DFT results

HfNbMo2S8 (P-6m2)
functional: HSE06+D3(BJ)
density of states N(E) averaged over approximately E_F ± 0.4 eV: 0.207 states/eV per atom

Hf4FeCuP2 (Pm), +1% uniaxial strain along [001]
functional: r²SCAN
cell volume per atom: 16.3 A^3/atom

Zr2MoSb (P4/mmm)
functional: PET-OMat-S (machine-learned potential)
E_form: -0.33 eV/atom

B3N2P (Fmm2), at 3 gigapascals
functional: rev-vdW-DF2
spectral reflectance at 589 nm: 35.70 %
index of refraction at 589 nm: 3.955
Im(ñ) at 589 nm: 0.227
index of refraction at 193 nm: 1.766
Im(ñ) at 193 nm: 0.798

Fe3Pt2 (P-3m1)
functional: MACE-MPA-0 (machine-learned potential)
minimum optical phonon frequency ω_min at the Γ point (imaginary modes negative): 70.39 cm⁻¹

CS2 (P42/mnm), +2.25% biaxial strain in the (001) plane
functional: LDA
remark: doubtful
hole eff. mass (directional harmonic avg.): 1.193 m_0

Mo3Pt4Co (Cmm2)
functional: r²SCAN
E_form: -0.11 eV/atom

RhAgPtNiAl4 (Pmmm)
functional: PBEsol
remark: without LO-TO splitting
top zone-centre optical mode: 376 cm⁻¹